Compound	Space group	Case	Method	Electronic DOS in a window of about ±0.4 eV centered on the Fermi energy [states/eV per atom]
PdCdLi₂	Fm3̄m	neutral Pd vacancy, 32-atom supercell	PBEsol	0.336
TaGeSi	P3₂12	substitutional vanadium on the Ta site, substitution level 1/9	PBE	0.339
Zr₃CN₂	I4/mmm	-	PBEsol	0.256
copper gallium disulfide	Cm	substitutional Mg on the Cu site, -1% equibiaxial strain parallel to (101̄0), Mg doping level 25%	r2SCAN	0.184